DFT results

beta-Si3N4 (P63/m), Nb on Si's site, charge 0, spin 1/2, about Cs symmetry, nucleus: Si with 4 N at 1.71 to 1.76 Å, 3.0 Å from the atom with the most spin, mean of 2 alike; PBEsol on HSE06 geometries; atomic spin population (Voronoi partitioning) 0.025 electrons
HfZrO4 (Pc), Y on Zr's site, polar orthorhombic phase, Hf and Zr in alternate (001) planes, charge 0, spin 1/2, about C1 symmetry, nucleus: Y with 7 O at 2.15 to 2.38 Å, part of the defect, 2.38 Å from the atom with the most spin; r2SCAN on HSE06 geometries (remark: a lower, rearranged state exists); atomic spin population (Voronoi partitioning) -0.002 electrons
baddeleyite-type HfO2, barium-for-hafnium substitution, charge -1, spin 1/2, about C1 symmetry, nucleus: Hf with 7 O at 2.00 to 2.75 Å, 2.75 Å from the atom with the most spin; r2SCAN on HSE06 geometries (remark: this charge is never the stable one); atomic spin population (Voronoi partitioning) -0.009 electrons
4H-SiC (P63mc), C on Si's site next to O on C's site, 4H polytype, charge +1, spin 1/2, on the hexagonal site of C and the quasi-cubic site of Si, about Cs symmetry, nucleus: C with 3 C at 1.56 to 1.57 Å, part of the defect and with the most spin; r2SCAN on HSE06 geometries; atomic spin population (Voronoi partitioning) 0.591 electrons
diamond-cubic Ge (Fd-3m), Sb on Ge's site next to a vacancy of Ge, at the measured lattice, charge 0, spin 1/2, about Cs symmetry, nucleus: Ge with 3 Ge at 2.45 Å and 1 Sb at 2.66 Å, 6.06 Å from the atom with the most spin; DD-PBE0 on HSE06 geometries; atomic spin population (Voronoi partitioning) 0.026 electrons
w-AlN, lithium-for-aluminum substitution complexed with a scandium-for-aluminum substitution, charge 0, spin 1, about Cs symmetry, nucleus: Sc with 5 N at 2.02 to 2.88 Å, part of the defect, 4.42 Å from the atom with the most spin; DD-PBE0 on HSE06 geometries; atomic spin population (Voronoi partitioning) 0.008 electrons
alpha-Al2O3, technetium-for-aluminum substitution, charge +1, spin 3/2, about C3 symmetry, nucleus: O with 3 Al at 1.86 to 2.01 Å and 1 Tc at 1.96 Å, 1.96 Å from the atom with the most spin, mean of 3 alike; r2SCAN on HSE06 geometries; atomic spin population (Voronoi partitioning) 0.121 electrons
cubic Y2O3, hafnium-for-yttrium substitution complexed with a hafnium-for-yttrium substitution, charge -1, spin 1/2, on the Y site with 6 O at a mean 2.28 Å and the Y site with 6 O at a mean 2.28 Å, about C1 symmetry, nucleus: Hf with 5 O at 2.07 to 2.26 Å, part of the defect, 3.88 Å from the atom with the most spin; r2SCAN on HSE06 geometries; atomic spin population (Voronoi partitioning) 0.004 electrons
rutile SnO2 (P42/mnm), Zn on Sn's site next to interstitial H, charge 0, spin 1/2, about C1 symmetry, nucleus: Sn with 6 O at 2.01 to 2.15 Å, 2.15 Å from the atom with the most spin; DD-PBE0 on HSE06 geometries; atomic spin population (Voronoi partitioning) -0.006 electrons
diamond cubic Si (Fd-3m), Ga on Si's site next to interstitial Cr, charge +1, spin 2, about Cs symmetry, nucleus: Ga with 4 Si at 2.33 to 2.54 Å and 1 Cr at 2.46 Å, part of the defect, 2.46 Å from the atom with the most spin; PBEsol on HSE06 geometries; atomic spin population (Voronoi partitioning) 0.020 electrons
monoclinic ZrO2 (P21/c), Al on Zr's site next to Ta on Zr's site, charge +1, spin 1/2, about C1 symmetry, nucleus: Al with 6 O at 1.85 to 2.07 Å, part of the defect, 2.07 Å from the atom with the most spin; HSE06 (remark: a lower, rearranged state exists); atomic spin population (Voronoi partitioning) -0.008 electrons; s-orbital spin population in the atom's PAW sphere -0.002 electrons; net p-electron spin within the atom's projector augmented-wave sphere -0.004 electrons; atomic d spin population ρ_d (PAW sphere) -0.002 electrons
β-Ga2O3, sulfur-for-oxygen substitution complexed with a gallium vacancy, charge 0, spin 1/2, on the Ga site with 4 O at a mean 1.84 Å and the O site with 3 Ga at a mean 1.87 Å, about C1 symmetry, nucleus: S with 1 O at 1.60 Å and 1 Ga at 2.30 Å, part of the defect and with the most spin; HSE06 (remark: a lower, rearranged state exists); atomic spin population (Voronoi partitioning) 0.558 electrons; s-orbital spin population in the atom's PAW sphere 0.031 electrons; net p-electron spin within the atom's projector augmented-wave sphere 0.364 electrons; atomic d spin population ρ_d (PAW sphere) 0.004 electrons